DFT-r2SCAN run on MnFe2Al3 (space group Pmmm) finished: elastic shear modulus = 74.3 GPa, Young modulus = 186 GPa, Poisson's ratio σ = 0.25, bulk modulus under hydrostatic loading = 125 GPa, universal elastic anisotropy index = 2.2
r²SCAN+rVV10 run on SrLuAuSe3 (space group P2_1/m), recoil-free γ-ray resonance absorption by gold-197 finished: Mössbauer quadrupole splitting of gold = 1.76 mm/s, Vzz(Au) = 16.6 ×10²¹ V/m², Au-site field-gradient asymmetry parameter = 0.03
r²SCAN with spin–orbit coupling run on MoFeAs2 (space group Pmc21) finished: orbital contribution to the Fe magnetic moment with spins oriented along the a axis = 0.071 Bohr magnetons
DFT-r2SCAN run on Pt2AgGa2 (space group P4/mbm) finished: Vzz(Pt) = -11.6 ×10²¹ V/m², Pt-site field-gradient asymmetry parameter = 0.44